Calculated properties

[LDA] trigonal Ga5AlN5P (#156): electronic DOS in a window of about ±0.4 eV centered on the Fermi energy = 0.050 states/eV per atom
[PET-OMat-S+D3(BJ) (machine-learned potential)] Zr2Se3S (Cm), +0.5% biaxial strain in the (100) plane: atomic volume = 24.0 Å^3/atom
[r2SCAN] orthorhombic potassium cobalt selenide (K2CoSe2) (#72), ISPIN = 1: calculated band-gap energy = 0.00 eV
[PBE] trigonal cadmium zinc sulfide (CdZn2S3) (#156), uniaxial strain ∥ [11-20]: -1.5%: average strain perpendicular to the loading direction = 0.429 %
[PBEsol] monoclinic Cd3SeTe2 (#8), uniaxial strain ∥ [001]: -1%: total energy per atom referenced to zero strain = 0.269 meV per atom, tension-positive uniaxial stress = -0.228 GPa
[PET-OMat-S (machine-learned potential)] monoclinic tantalum niobium oxide (TaNbO5) (#12): atomic volume = 14.3 Å^3/atom
[optB88-vdW] bcc elemental tin (#229): calculated band-gap energy = 0.00 eV [experiment: Sn (α (gray tin)): band gap 0.0 eV]
[PBE] rhombohedral scandium bismuth aluminum oxide (ScBiAl2O6) (#146), uniaxial strain ∥ [1-100]: -0.8% (remark: doubtful): directionally averaged hole effective mass (harmonic mean) = 1.671 m₀